{"formula": "tetragonal CsAuCl3 perovskite", "sg": "I4/mmm", "case": "+0.8% uniaxial strain along [001]", "xc": "DFT-PBEsol", "average lateral strain [%]": -0.076}
{"formula": "FeSe (iron selenide)", "sg": "P6₃/mmc", "case": "-0.75% uniaxial strain along [1-100]", "xc": "DFT-PBEsol", "average lateral strain [%]": 0.237}
{"formula": "CaSe₂ (calcium selenide)", "sg": "I4/mmm", "case": "+2% uniaxial strain along [001]", "xc": "PBE+D3(BJ)", "average lateral strain [%]": 0.009}
{"formula": "Mg8S7Se", "sg": "P3m1", "case": "-1% uniaxial strain along [1-100]", "xc": "DFT-PBE", "average lateral strain [%]": 0.337}
{"formula": "ordered ZnS₀.₈Se₀.₂", "sg": "R3m", "case": "-2% uniaxial strain along [0001]", "xc": "DFT-PBEsol", "average lateral strain [%]": 0.516}
{"formula": "27R-SiC", "case": "+0.8% uniaxial strain along [11-20]", "xc": "DFT-PBEsol", "average lateral strain [%]": -0.124}
{"formula": "ordered In₀.₅Ga₀.₅S₀.₂₅Se₀.₇₅", "sg": "P3m1", "case": "-2% uniaxial strain along [11-20]", "xc": "PBE+D3(BJ)", "average lateral strain [%]": 0.457}
{"formula": "Sc₆CdB₂Sb", "sg": "P4/mmm", "case": "+1.2% uniaxial strain along [001]", "xc": "DFT-PBEsol", "average lateral strain [%]": -0.163}
{"formula": "ordered Ga₀.₅Al₁.₅O₃", "sg": "R3̄", "case": "+1% uniaxial strain along [11-20]", "xc": "DFT-PBE", "average lateral strain [%]": -0.249}
{"formula": "Cu2InGaTe4", "sg": "I-4", "case": "-1.5% uniaxial strain along [001]", "xc": "DFT-PBEsol", "average lateral strain [%]": 0.570}
{"formula": "CuAu-ordered GaAs₀.₅Sb₀.₅", "case": "+1% uniaxial strain along [001]", "xc": "DFT-PBE", "average lateral strain [%]": -0.292}
{"formula": "TaSi₇C₈", "sg": "R3m", "case": "+2.4% uniaxial strain along [0001]", "xc": "DFT-PBE", "average lateral strain [%]": -0.270}
{"formula": "Cs2SnGeI6", "sg": "P4/m", "case": "-3% uniaxial strain along [001]", "xc": "DFT-PBE", "average lateral strain [%]": 0.830}
{"formula": "Mn-Zn-Al compound Mn₂ZnAl", "sg": "P4/mmm", "case": "+1.6% uniaxial strain along [001]", "xc": "DFT-PBEsol", "average lateral strain [%]": -0.541}
{"formula": "Ba₂CuO₂Te", "sg": "P4/mmm", "case": "+1% uniaxial strain along [001]", "xc": "DFT-PBE", "average lateral strain [%]": -0.148}
{"formula": "NaYF₄ (sodium yttrium fluoride)", "sg": "R3̄m", "case": "+1% uniaxial strain along [0001]", "xc": "DFT-PBE", "average lateral strain [%]": -0.138}
{"formula": "Zr₃O (zirconium oxide)", "sg": "R32", "case": "-3% uniaxial strain along [11-20]", "xc": "DFT (LDA)", "average lateral strain [%]": 1.101}
{"formula": "chalcopyrite ZnGeAs₂", "case": "-1% uniaxial strain along [001]", "xc": "DFT-PBE", "average lateral strain [%]": 0.317}
{"formula": "ordered PbTe₀.₅S₀.₅", "sg": "R3̄m", "case": "+1% uniaxial strain along [11-20]", "xc": "DFT-PBEsol", "average lateral strain [%]": -0.331}
{"formula": "Ti2W2AlC3", "sg": "P3m1", "case": "+2% uniaxial strain along [0001]", "xc": "DFT (r2SCAN)", "average lateral strain [%]": -0.401}
{"formula": "ordered Nb₀.₈Ta₀.₂N", "sg": "P6̄m2", "case": "+1% uniaxial strain along [0001]", "xc": "DFT-PBEsol", "average lateral strain [%]": -0.176}
{"formula": "ordered Cd₀.₅Hg₀.₅Te", "sg": "R3m", "case": "-1% uniaxial strain along [1-100]", "xc": "DFT-PBEsol", "average lateral strain [%]": 0.349}
{"formula": "K2As2SnS6", "sg": "P-3", "case": "+0.75% uniaxial strain along [11-20]", "xc": "DFT-PBEsol", "average lateral strain [%]": -0.228}
{"formula": "Rh-Co compound RhCo", "sg": "R3̄m", "case": "-0.8% uniaxial strain along [0001]", "xc": "DFT-PBEsol", "average lateral strain [%]": 0.149}
{"formula": "ordered SnSSe₀.₇₅Te₀.₂₅", "sg": "P3m1", "case": "+1% uniaxial strain along [11-20]", "xc": "PBE+D3(BJ)", "average lateral strain [%]": -0.312}
{"formula": "Cs₂AgSbI₆", "sg": "P4/mmm", "case": "-1.5% uniaxial strain along [110]", "xc": "DFT-PBE", "average lateral strain [%]": 0.567}
{"formula": "ordered Si₀.₅Ge₀.₂₅Sn₀.₂₅", "sg": "P3m1", "case": "-1.5% uniaxial strain along [11-20]", "xc": "DFT (LDA)", "average lateral strain [%]": 0.361}
{"formula": "Al₃AsSb₂", "sg": "P3m1", "case": "+3% uniaxial strain along [11-20]", "xc": "DFT-PBE", "average lateral strain [%]": -0.724}
{"formula": "Ti8C5", "sg": "R-3m", "case": "-0.75% uniaxial strain along [0001]", "xc": "DFT-PBE", "average lateral strain [%]": 0.138}
{"formula": "Sr₂H₃I", "sg": "P3̄m1", "case": "-2% uniaxial strain along [1-100]", "xc": "DFT-PBE", "average lateral strain [%]": 0.561}
{"formula": "MgTe (magnesium telluride)", "sg": "P6₃mc", "case": "+3% uniaxial strain along [11-20]", "xc": "DFT-PBEsol", "average lateral strain [%]": -1.106}
{"formula": "SnSi4C5", "sg": "R3m", "case": "-0.8% uniaxial strain along [0001]", "xc": "DFT-PBE", "average lateral strain [%]": 0.090}